Computed values

formula	symmetry	case	method	remark	result
diamond cubic silicon	Fd3̄m, No. 227	In_Si-Hᵢ, charge 0, C1 but nearly Cs symmetry, local vibrational mode: the highest of 2, mainly a stretch of Si-H	r2SCAN	rough, as the stretch pulls hard on its neighbours	Δω_harm (H→D at the defect) -647.6 1/cm; harmonic H/D frequency ratio with the defect's H replaced by D 1.400
monoclinic hafnium oxide	-	Hᵢ-Nᵢ, charge 0, C1 symmetry, local vibrational mode: the 3rd highest of 4, a bend or wag of H across its bond to N	r2SCAN	-	harmonic ¹⁴N → ¹⁵N isotope shift for the defect N atom -1.6 1/cm